Simulation summary

formation of Pt(CH2)(CH3)(CO)2 and OH from Pt(CH3)2(CO)2 and a free O atom via gas-phase abstraction; ωB97X-D3(BJ); Hirshfeld charge on the Pt in the first product: 0.25 e; O-H distance (new bond in the second product): 0.98 Å; O-H Mayer bond order (new bond in the second product): 0.99; Hirshfeld charge on the O in the second product: -0.17 e